gaseous [InBr3]2, name: indium tribromide dimer
functional: G0W0@ωB97X-D3(BJ)//ωB97X-D3(BJ)
remark: not checked against measurements
E_B of occupied level 14 (numbered from the HOMO, degenerate levels grouped): 26.1 eV
E_B of occupied level 15 (numbered from the HOMO, degenerate levels grouped): 26.2 eV
E_B of occupied level 16 (numbered from the HOMO, degenerate levels grouped): 26.3 eV
E_B of occupied level 17 (numbered from the HOMO, degenerate levels grouped): 26.5 eV

gaseous PH2(OSiMe3), name: (trimethylsiloxy)phosphine
functional: G0W0@ωB97X-D3(BJ)//ωB97X-D3(BJ)
remark: not checked against measurements
E_B of occupied level 14 (numbered from the HOMO, degenerate levels grouped): 20.4 eV
E_B of occupied level 15 (numbered from the HOMO, degenerate levels grouped): 22.3 eV
E_B of occupied level 16 (numbered from the HOMO, degenerate levels grouped): 23.2 eV
E_B of occupied level 17 (numbered from the HOMO, degenerate levels grouped): 30.9 eV

gaseous Si(OEt)2, name: diethoxosilicon
functional: G0W0@ωB97X-D3(BJ)//ωB97X-D3(BJ)
remark: not checked against measurements
E_B of occupied level 14 (numbered from the HOMO, degenerate levels grouped): 20.7 eV
E_B of occupied level 15 (numbered from the HOMO, degenerate levels grouped): 24.3 eV
E_B of occupied level 16 (numbered from the HOMO, degenerate levels grouped): 30.7 eV
E_B of occupied level 17 (numbered from the HOMO, degenerate levels grouped): 31.4 eV

gaseous BCl2(NMe2), name: dichloro(dimethylamino)borane
functional: G0W0@ωB97X-D3(BJ)//ωB97X-D3(BJ)
remark: not checked against measurements
E_B of occupied level 14 (numbered from the HOMO, degenerate levels grouped): 21.9 eV
E_B of occupied level 15 (numbered from the HOMO, degenerate levels grouped): 23.6 eV
E_B of occupied level 16 (numbered from the HOMO, degenerate levels grouped): 25.0 eV
E_B of occupied level 17 (numbered from the HOMO, degenerate levels grouped): 25.8 eV
E_B of occupied level 18 (numbered from the HOMO, degenerate levels grouped): 29.0 eV